DFT results

the (113) Cu₁₃Ge₂ surface [P1̄, triclinic] was studied in the study of adsorption in HSE06+D4 (starting from r2SCAN's structures), where its ΔE_ads(COOH) at the HSE06-D4 level equals -0.56 eV, its HSE06+D4 adsorption energy difference (COOH minus HCOO) equals 0.93 eV and its ΔE_ads(HCOO) at the HSE06-D4 level equals -1.49 eV.